Calculated properties

According to r²SCAN+rVV10//rev-vdW-DF2, the reaction Ir(EtCp)(cod)* + O* → Ir(EtCp)* + cyclo[CH(O)CH2CH2CHCHCH2CH2CH]* on Ir(100) (cod: 1,5-cyclooctadiene) (remark: this method puts whole depositions too far uphill) has a Δ_rE for separately adsorbed species of -3.43 eV.
At the RPBE//r²SCAN+rVV10 level, the reaction GeCl3* + H* → GeCl2* + HCl(g) (elimination from an adsorbed fragment; the group's Cl leaves with the other site's H) at neighbouring atoms of two dimers in one row (Ge-GeCl3 and Ge-H) on otherwise hydrogen-terminated Si(001)-2×1 surface (2.36 nm² cell) (remark: not checked against measurements) shows a reaction energy to the separated products, at the best site found of 0.81 eV.
According to rev-vdW-DF2, the reaction HCOOH* → COOH* + H* on Rh(211) precovered with 1.7 hfac per nm² (1.78 nm² cell, hfac: hexafluoroacetylacetonate) (remark: not checked against measurements; the layer has a lower arrangement that the search missed; the search may have missed a lower arrangement of the layer) has a Δ_rE for separately adsorbed species of -0.65 eV.
At the RPBE//rev-vdW-DF2 level, the reaction cyclo[CH2CH2CH2CHCHCH]* → chd* + H* on Al/Ru-terminated RuAl(110) (chd: 1,3-cyclohexadiene) (remark: not checked against measurements) shows a Δ_rE for separately adsorbed species of -0.26 eV.